DFT results

Compound  Symmetry  Theory  Energy of formation [eV/atom]  expt.
defect chalcopyrite zinc selenogallate  -  HSEsol  -0.8  -
rubidium potassium arsenide (RbK2As7)  #9  DFT-r2SCAN  -0.5  -
rock-salt BaS  Fm-3m  DFT-PBE  -2.1  formation enthalpy -440 kJ/mol (NaCl type (B1), 298 K)
TlInSi$_{2}$Se$_{6}$  P1  r2SCAN+rVV10  -0.6  -
NaDyO$_{2}$  C2/c  DFT-r2SCAN  -3.1  -
Li$_{2}$BeF$_{4}$ (lithium tetrafluoroberyllate)  R$\bar{3}$  DFT-r2SCAN  -3.3  formation enthalpy -2273.6 kJ/mol (phenacite type, 298.15 K, derived from calorimetric enthalpies of mixing)
K2MoBr4  P4/mmm  r2SCAN+U  -1.4  -
Mn$_{2}$As (dimanganese arsenide)  P4/nmm  DFT-r2SCAN  -0.4  -
CrPSe$_{2}$S  Fdd2  DFT-PBE  -0.4  -
ThRhP  P$\bar{3}$m1  DFT-r2SCAN  -1.5  -
K2Ba2W3O12  P1  DFT-r2SCAN  -2.6  -
PbO2  P-62c  DFT-PBE  -0.6  PbO2 (β, tetragonal, P42/mnm): formation enthalpy -276.6 kJ/mol (298 K)